Computed values

1. AuF4 (space group Fdd2): r2SCAN+rVV10 bulk modulus K 38 GPa
2. BaK5Nb6O18 (space group Immm): DFT (r2SCAN) bulk modulus K 194 GPa